formula; case; functional; remark; result
gaseous HfCl3(O2CH); name: trichloro(formato)hafnium; binary-encounter-Bethe (BEB) theory on G0W0 levels//ωB97X-D3(BJ); not checked against measurements; "maximum total ionisation cross section by electron impact 18.4 Å²; position of the maximum in the electron ionisation cross-section 78 eV"
gaseous Al(OMe)3; name: trimethoxoaluminium; binary-encounter-Bethe (BEB) theory on G0W0 levels//ωB97X-D3(BJ); this method missed its lab check; maximum total ionisation cross section by electron impact 17.0 Å²
gaseous RhCp(CO); name: carbonyl(cyclopentadienyl)rhodium; binary-encounter-Bethe (BEB) theory on G0W0 levels//ωB97X-D3(BJ); "not checked against measurements; a ground state's spin is unsure"; "maximum total ionisation cross section by electron impact 22.5 Å²; position of the maximum in the electron ionisation cross-section 75 eV"
gaseous SiH2(NH2)2; name: diaminosilane; binary-encounter-Bethe (BEB) theory on Hartree-Fock orbitals with an ωB97M-V threshold; this method missed its lab check; maximum total ionisation cross section by electron impact 8.87 Å²
gaseous RhI2; name: rhodium diiodide; binary-encounter-Bethe (BEB) theory on G0W0 levels//ωB97X-D3(BJ); "not checked against measurements; a ground state's spin is unsure"; "maximum total ionisation cross section by electron impact 16.9 Å²; position of the maximum in the electron ionisation cross-section 58 eV"
gaseous Ni(OH)(iPr-amd); name: (N,N'-diisopropylacetamidinato)(hydroxo)nickel; binary-encounter-Bethe (BEB) theory on G0W0 levels//ωB97X-D3(BJ); not checked against measurements; "maximum total ionisation cross section by electron impact 31.5 Å²; position of the maximum in the electron ionisation cross-section 84 eV"
gaseous MeSH; name: methanethiol; binary-encounter-Bethe (BEB) theory on G0W0 levels//ωB97X-D3(BJ); this method missed its lab check; maximum total ionisation cross section by electron impact 7.54 Å²
gaseous MoFCl; name: chlorofluoromolybdenum; binary-encounter-Bethe (BEB) theory on G0W0 levels//ωB97X-D3(BJ); not checked against measurements; "maximum total ionisation cross section by electron impact 10.1 Å²; position of the maximum in the electron ionisation cross-section 76 eV"
gaseous Ga(C5Me5); name: (pentamethylcyclopentadienyl)gallium; binary-encounter-Bethe (BEB) theory on Hartree-Fock orbitals with an ωB97M-V threshold; this method missed its lab check; maximum total ionisation cross section by electron impact 27.4 Å²
gaseous ZnMe(nPr); name: methyl(propyl)zinc; binary-encounter-Bethe (BEB) theory on Hartree-Fock orbitals with an ωB97M-V threshold; this method missed its lab check; maximum total ionisation cross section by electron impact 14.2 Å²
gaseous AlCl3(NHMe2); name: trichloro(dimethylamine)aluminium; binary-encounter-Bethe (BEB) theory on Hartree-Fock orbitals with an ωB97M-V threshold; this method missed its lab check; maximum total ionisation cross section by electron impact 19.0 Å²
gaseous Y(NMe2)2(OH); name: bis(dimethylamido)(hydroxo)yttrium; binary-encounter-Bethe (BEB) theory on Hartree-Fock orbitals with an ωB97M-V threshold; not checked against measurements; "maximum total ionisation cross section by electron impact 22.1 Å²; position of the maximum in the electron ionisation cross-section 77 eV"